* 4H-SiC(0001) with bilayer-height steps and H termination away from the reaction site, reaction B(CH3)3(g) → B(CH3)2* + CH3* (dissociative adsorption; B(CH3)2 goes to the C atom and CH3 to the Si atom) at an atom of a step's edge and the lower terrace's nearest (bare C and bare Si), 2.62 nm² surface cell: r²SCAN+rVV10 r(B-C), bond formed, in the product geometry 1.62 Å, r(C-Si), bond formed, in the product geometry 1.87 Å